rock-salt ZrP was studied in LDA (remark: without LO-TO splitting), where its top zone-centre optical mode equals 340 cm-1.